First-principles data

Compound & System & Functional & Remark & Result \\
\hline
a-InGaO (In:Ga = 1:1) & Ga atom (neighbours O at 1.84, 1.86, 1.91 and 1.93 Å; nearest metal Ga at 3.23 Å; 4.41 Å from the defect) at an O vacancy (charge +1; the missing O was bonded to 3 In and 1 Ga; nearest metals Ga at 1.8 Å, In at 2.3 Å, In at 2.6 Å, In at 2.7 Å and Ga at 3.6 Å) & HSE06 on r2SCAN geometries & a learned potential made the glass; this form is never the stable one in HSE06 & site-projected s spin magnetisation (PAW sphere) 0.005 electrons; on-site p spin magnetisation within the PAW radius 0.005 electrons; d-projected spin population within the atomic PAW sphere 0.001 electrons \\
amorphous indium gallium zinc oxide with an atomic ratio of In:Ga:Zn = 4:2:3 & O atom (neighbours Ga at 1.80 Å (which has 4 O), Ga at 1.84 Å (3 O), In at 2.21 Å (6 O); 2.9 Å from the defect) at an O vacancy (charge +1; the missing O was bonded to 1 In, 1 Ga and 2 Zn; nearest metals Ga at 1.9 Å, Zn at 2.2 Å, Zn at 2.2 Å, In at 2.9 Å and Ga at 3.2 Å) & HSE06 on r2SCAN geometries & a learned potential made the glass; this form is never the stable one in HSE06 & site-projected s spin magnetisation (PAW sphere) 0.004 electrons; on-site p spin magnetisation within the PAW radius 0.039 electrons \\
amorphous InGaZnO4 (cooled at 3 K/ps) & Ga atom (neighbours O at 1.83, 1.88, 1.88 and 1.88 Å; nearest metal In at 3.18 Å; 2.4 Å from the defect) at interstitial H (charge 0; as H on metal; nearest metals Zn at 1.8 Å, Ga at 2.1 Å, Ga at 2.4 Å, Ga at 2.6 Å and Ga at 3.3 Å) & HSE06 on r2SCAN geometries & a learned potential made the glass; the structure isn't a minimum in HSE06; this form is never the stable one in HSE06 & site-projected s spin magnetisation (PAW sphere) -0.003 electrons; on-site p spin magnetisation within the PAW radius -0.005 electrons; d-projected spin population within the atomic PAW sphere 0.000 electrons \\
amorphous indium gallium zinc oxide with an atomic ratio of In:Ga:Zn = 1:1:2 & O atom (neighbours Ga at 1.80 Å (which has 3 O), Zn at 1.94 Å (4 O), Zn at 1.96 Å (4 O); 3.21 Å from the defect) at an O vacancy (charge +1; the missing O was bonded to 1 In, 1 Ga and 2 Zn; nearest metals Zn at 1.8 Å, Ga at 1.9 Å, In at 2.2 Å, Zn at 2.4 Å and In at 3.4 Å) & HSE06 on r2SCAN geometries & a learned potential made the glass; it may ionize in a larger cell; this form is never the stable one in HSE06 & site-projected s spin magnetisation (PAW sphere) 0.003 electrons; on-site p spin magnetisation within the PAW radius 0.063 electrons \\
a-GaZnO (Ga:Zn = 5:1) & Ga atom (neighbours O at 1.86, 1.88, 1.96 and 2.00 Å; H at 1.78 Å; nearest metal Ga at 3.00 Å; 1.78 Å from the defect) at an O vacancy holding one H (charge 0; as H on metal; the missing O was bonded to 3 Ga; nearest metals Ga at 1.6 Å, Ga at 1.8 Å, Ga at 2.0 Å, Ga at 3.5 Å and Ga at 3.5 Å) & r²SCAN & a learned potential made the glass; the structure isn't a minimum in HSE06; this form is never the stable one in HSE06 & site-projected s spin magnetisation (PAW sphere) 0.017 electrons; on-site p spin magnetisation within the PAW radius 0.025 electrons; d-projected spin population within the atomic PAW sphere 0.008 electrons \\
amorphous indium gallium zinc oxide with an atomic ratio of In:Ga:Zn = 1:2:1 & Ga atom (neighbours O at 1.82, 1.83 and 1.90 Å; H at 2.20 Å; nearest metal Zn at 2.74 Å; 1.72 Å from the defect) with the most spin in its sphere at an O vacancy holding one H (charge 0; as H on metal; the missing O was bonded to 1 In, 2 Ga and 1 Zn; nearest metals Ga at 1.7 Å, In at 1.8 Å, Ga at 2.1 Å, Zn at 2.6 Å and Zn at 3.6 Å) & r²SCAN & a learned potential made the glass; this form is never the stable one in HSE06 & site-projected s spin magnetisation (PAW sphere) 0.068 electrons; on-site p spin magnetisation within the PAW radius 0.093 electrons; d-projected spin population within the atomic PAW sphere 0.013 electrons \\
amorphous indium gallium zinc oxide with an atomic ratio of In:Ga:Zn = 1:4:1 & O atom (neighbours Ga at 1.98 Å (which has 5 O), In at 2.10 Å (5 O), Ga at 2.13 Å (4 O), In at 2.15 Å (6 O); 2.5 Å from the defect) at an O vacancy holding two H (charge +1; as H2; the missing O was bonded to 1 In and 2 Ga; nearest metals Ga at 2.1 Å, In at 2.5 Å, Ga at 2.6 Å, Ga at 2.9 Å and Ga at 3.4 Å) & r²SCAN & a learned potential made the glass; this form is never the stable one in HSE06 & site-projected s spin magnetisation (PAW sphere) 0.003 electrons; on-site p spin magnetisation within the PAW radius 0.030 electrons \\
amorphous indium gallium zinc oxide with an atomic ratio of In:Ga:Zn = 5:1:6 & In atom (neighbours O at 2.11, 2.13, 2.14, 2.14 and 2.33 Å; nearest metal Zn at 3.02 Å; 5.2 Å from the defect) at an O vacancy (charge +1; the missing O was bonded to 2 In and 1 Ga; nearest metals Ga at 1.6 Å, In at 2.0 Å, Zn at 3.2 Å, Zn at 3.3 Å and In at 3.3 Å) & LAK on r2SCAN geometries & a learned potential made the glass; this form is never the stable one in HSE06 & site-projected s spin magnetisation (PAW sphere) 0.001 electrons; on-site p spin magnetisation within the PAW radius 0.002 electrons; d-projected spin population within the atomic PAW sphere 0.001 electrons \\
amorphous In-Ga-Zn oxide (In:Ga:Zn = 1:3:2) & O atom (neighbours Ga at 1.82 Å (which has 3 O), Ga at 1.87 Å (4 O), Zn at 1.96 Å (4 O); 2.89 Å from the defect) at an O vacancy (charge +1; the missing O was bonded to 3 Ga; nearest metals Ga at 1.7 Å, Ga at 1.9 Å, Ga at 2.2 Å, Ga at 3.4 Å and Ga at 3.5 Å) & LAK on r2SCAN geometries & a learned potential made the glass; this form is never the stable one in HSE06 & site-projected s spin magnetisation (PAW sphere) 0.004 electrons; on-site p spin magnetisation within the PAW radius 0.062 electrons \\
a-InGaO (In:Ga = 1:5) & O atom (neighbours Ga at 1.81 Å (which has 4 O), In at 2.13 Å (5 O), In at 2.13 Å (6 O); 2.44 Å from the defect) at interstitial H (charge 0; as H on metal; nearest metals Ga at 2.2 Å, In at 2.8 Å, Ga at 2.8 Å, Ga at 3.0 Å and Ga at 3.1 Å) & HSE06 on r2SCAN geometries & a learned potential made the glass; the structure isn't a minimum in HSE06; this form is never the stable one in HSE06 & site-projected s spin magnetisation (PAW sphere) 0.004 electrons; on-site p spin magnetisation within the PAW radius 0.069 electrons \\
a-GaZnO (Ga:Zn = 1:2) & O atom (neighbours Ga at 1.86 Å (which has 4 O), Zn at 1.96 Å (4 O), Zn at 1.97 Å (4 O), Zn at 2.49 Å (5 O); 2.42 Å from the defect) at an O vacancy (charge +1; the missing O was bonded to 2 Ga and 1 Zn; nearest metals Zn at 1.8 Å, Ga at 1.9 Å, Ga at 2.3 Å, Zn at 2.8 Å and Ga at 3.4 Å) & LAK on r2SCAN geometries & a learned potential made the glass; it may ionize in a larger cell; this form is never the stable one in HSE06 & site-projected s spin magnetisation (PAW sphere) 0.011 electrons; on-site p spin magnetisation within the PAW radius 0.086 electrons \\
amorphous indium gallium zinc oxide with an atomic ratio of In:Ga:Zn = 1:1:4 & H atom (neighbours Zn at 1.64 Å (which has 3 O), Zn at 1.73 Å (4 O); nearest O at 2.68 and 2.73 Å) at an O vacancy holding one H (charge 0; as H on metal; the missing O was bonded to 4 Zn; nearest metals Zn at 1.5 Å, Zn at 2.3 Å, Zn at 2.9 Å, Zn at 3.1 Å and Zn at 3.2 Å) & HSE06 on r2SCAN geometries & a learned potential made the glass; it may ionize in a larger cell; this form is never the stable one in HSE06 & site-projected s spin magnetisation (PAW sphere) 0.004 electrons \\
amorphous In-Ga-Zn oxide (In:Ga:Zn = 3:2:1) & In atom (neighbours O at 2.04, 2.06, 2.07 and 2.07 Å; nearest metal Ga at 3.27 Å; 5.02 Å from the defect) at an O vacancy (charge +1; the missing O was bonded to 1 In, 1 Ga and 1 Zn; nearest metals Ga at 1.9 Å, Zn at 2.5 Å, In at 2.6 Å, In at 3.1 Å and Ga at 3.4 Å) & LAK on r2SCAN geometries & a learned potential made the glass; it may ionize in a larger cell; this form is never the stable one in HSE06 & site-projected s spin magnetisation (PAW sphere) 0.005 electrons; on-site p spin magnetisation within the PAW radius 0.002 electrons; d-projected spin population within the atomic PAW sphere 0.001 electrons \\
amorphous indium gallium zinc oxide with an atomic ratio of In:Ga:Zn = 5:1:3 & In atom (neighbours O at 2.07, 2.17, 2.17, 2.17 and 2.29 Å; nearest metal Zn at 3.19 Å; 4.63 Å from the defect) at an O vacancy (charge +1; the missing O was bonded to 4 In; nearest metals In at 2.0 Å, In at 2.4 Å, In at 2.6 Å, In at 2.6 Å and Zn at 3.3 Å) & HSE06 on r2SCAN geometries & a learned potential made the glass; it may ionize in a larger cell & site-projected s spin magnetisation (PAW sphere) 0.005 electrons; on-site p spin magnetisation within the PAW radius 0.003 electrons; d-projected spin population within the atomic PAW sphere 0.001 electrons \\
a-GaZnO (Ga:Zn = 1:1) & H atom (neighbours Ga at 1.64 Å (which has 3 O), Zn at 1.96 Å (3 O); nearest O at 2.82 and 2.84 Å) at an O vacancy holding one H (charge 0; as H on metal; the missing O was bonded to 2 Ga and 1 Zn; nearest metals Ga at 1.8 Å, Zn at 2.0 Å, Ga at 2.9 Å, Zn at 3.0 Å and Zn at 3.1 Å) & HSE06 on r2SCAN geometries & a learned potential made the glass; this form is never the stable one in HSE06 & site-projected s spin magnetisation (PAW sphere) 0.004 electrons \\
a-InZnO (In:Zn = 1:3) & Zn atom (neighbours O at 1.86, 1.91, 2.05 and 2.06 Å; nearest metal Zn at 2.71 Å; 4.7 Å from the defect) at an O vacancy (charge +1; the missing O was bonded to 4 Zn; nearest metals Zn at 1.7 Å, Zn at 2.0 Å, Zn at 2.4 Å, Zn at 2.5 Å and Zn at 3.4 Å) & r²SCAN & a learned potential made the glass; this form is never the stable one in HSE06 & site-projected s spin magnetisation (PAW sphere) 0.004 electrons; on-site p spin magnetisation within the PAW radius 0.004 electrons; d-projected spin population within the atomic PAW sphere 0.002 electrons \\
amorphous indium gallium zinc oxide with an atomic ratio of In:Ga:Zn = 2:2:1 & O atom (neighbours Ga at 1.90 Å (which has 4 O), In at 2.13 Å (4 O), Ga at 2.19 Å (5 O), In at 2.37 Å (6 O); 2.39 Å from the defect) at interstitial H (charge 0; as H on metal; nearest metals In at 2.3 Å, Ga at 2.3 Å, In at 2.4 Å, Ga at 2.4 Å and Ga at 2.9 Å) & r²SCAN & a learned potential made the glass; this form is never the stable one in HSE06 & site-projected s spin magnetisation (PAW sphere) 0.003 electrons; on-site p spin magnetisation within the PAW radius 0.071 electrons \\
a-GaZnO (Ga:Zn = 2:1) & Ga atom (neighbours O at 1.83, 1.91, 1.92, 1.99 and 2.16 Å; nearest metal Ga at 2.84 Å; 4.91 Å from the defect) at an O vacancy (charge +1; the missing O was bonded to 2 Ga and 1 Zn; nearest metals Ga at 1.4 Å, Ga at 1.8 Å, Zn at 2.6 Å, Ga at 3.5 Å and Zn at 3.6 Å) & HSE06 on r2SCAN geometries & a learned potential made the glass; this form is never the stable one in HSE06 & site-projected s spin magnetisation (PAW sphere) 0.001 electrons; on-site p spin magnetisation within the PAW radius 0.001 electrons; d-projected spin population within the atomic PAW sphere 0.001 electrons \\
amorphous indium gallium zinc oxide with an atomic ratio of In:Ga:Zn = 1:3:6 & Zn atom (neighbours O at 1.91, 1.93, 1.94 and 2.03 Å; H at 1.76 Å; nearest metal Zn at 2.98 Å; 1.76 Å from the defect) at interstitial H (charge 0; as H on metal; nearest metals Zn at 1.8 Å, Zn at 1.8 Å, Zn at 2.1 Å, Zn at 2.4 Å and Ga at 3.0 Å) & r²SCAN & a learned potential made the glass; the structure isn't a minimum in HSE06; this form is never the stable one in HSE06 & site-projected s spin magnetisation (PAW sphere) -0.010 electrons; on-site p spin magnetisation within the PAW radius -0.010 electrons; d-projected spin population within the atomic PAW sphere 0.096 electrons \\
a-GaZnO (Ga:Zn = 1:5) & O atom (neighbours Zn at 1.89 Å (which has 2 O), Zn at 1.97 Å (4 O), Zn at 2.00 Å (4 O), Zn at 2.12 Å (4 O); 3.31 Å from the defect) at an O vacancy (charge +1; the missing O was bonded to 4 Zn; nearest metals Zn at 1.7 Å, Zn at 1.9 Å, Zn at 2.1 Å, Zn at 2.5 Å and Zn at 3.4 Å) & r²SCAN & a learned potential made the glass; this form is never the stable one in HSE06 & site-projected s spin magnetisation (PAW sphere) 0.004 electrons; on-site p spin magnetisation within the PAW radius 0.075 electrons \\
amorphous Ga2O3 (a-Ga2O3) & Ga atom (neighbours O at 1.84, 1.85 and 1.87 Å; nearest metal Ga at 2.73 Å; 1.8 Å from the defect) with the most spin in its sphere at an O vacancy holding one H (charge 0; as H on metal; the missing O was bonded to 3 Ga; nearest metals Ga at 1.7 Å, Ga at 1.8 Å, Ga at 1.9 Å, Ga at 3.3 Å and Ga at 3.3 Å) & LAK on r2SCAN geometries & a learned potential made the glass; this form is never the stable one in HSE06 & site-projected s spin magnetisation (PAW sphere) 0.149 electrons; on-site p spin magnetisation within the PAW radius 0.127 electrons; d-projected spin population within the atomic PAW sphere 0.006 electrons \\
amorphous indium gallium zinc oxide with an atomic ratio of In:Ga:Zn = 4:1:1 & H atom (neighbours In at 1.78 Å (which has 5 O); nearest O at 2.70 and 2.72 Å) at an O vacancy holding one H (charge 0; as H on metal; the missing O was bonded to 2 In, 1 Ga and 1 Zn; nearest metals Zn at 2.0 Å, In at 2.3 Å, In at 2.3 Å, Ga at 2.3 Å and Ga at 3.3 Å) & r²SCAN & a learned potential made the glass; it may ionize in a larger cell; this form is never the stable one in HSE06 & site-projected s spin magnetisation (PAW sphere) 0.007 electrons \\
a-InGaO (In:Ga = 3:1) & In atom (neighbours O at 2.12, 2.28, 2.28, 2.33 and 2.42 Å; nearest metal Ga at 2.97 Å; 2.02 Å from the defect) with the most spin in its sphere at an O vacancy (charge +1; the missing O was bonded to 4 In; nearest metals In at 2.0 Å, In at 2.2 Å, In at 2.3 Å, In at 3.0 Å and Ga at 3.2 Å) & r²SCAN & a learned potential made the glass; it may ionize in a larger cell; this form is never the stable one in HSE06 & site-projected s spin magnetisation (PAW sphere) 0.167 electrons; on-site p spin magnetisation within the PAW radius 0.063 electrons; d-projected spin population within the atomic PAW sphere -0.001 electrons \\
a-InZnO (In:Zn = 1:5) & Zn atom (neighbours O at 1.97, 2.00 and 2.11 Å; nearest metal Zn at 2.48 Å; 1.69 Å from the defect) at an O vacancy (charge +1; the missing O was bonded to 1 In and 3 Zn; nearest metals Zn at 1.7 Å, Zn at 2.3 Å, Zn at 2.4 Å, In at 2.6 Å and Zn at 3.3 Å) & HSE06 on r2SCAN geometries & a learned potential made the glass; this form is never the stable one in HSE06 & site-projected s spin magnetisation (PAW sphere) 0.062 electrons; on-site p spin magnetisation within the PAW radius 0.043 electrons; d-projected spin population within the atomic PAW sphere 0.019 electrons \\
amorphous In-Ga-Zn oxide (In:Ga:Zn = 2:3:1) & O atom (neighbours Ga at 1.81 Å (which has 3 O), Ga at 1.87 Å (4 O), In at 2.25 Å (5 O); 2.86 Å from the defect) at an O vacancy (charge +1; the missing O was bonded to 2 Ga and 1 Zn; nearest metals Ga at 1.8 Å, Ga at 1.8 Å, Zn at 2.7 Å, Ga at 3.5 Å and Zn at 3.5 Å) & HSE06 on r2SCAN geometries & a learned potential made the glass; this form is never the stable one in HSE06 & site-projected s spin magnetisation (PAW sphere) 0.003 electrons; on-site p spin magnetisation within the PAW radius 0.064 electrons \\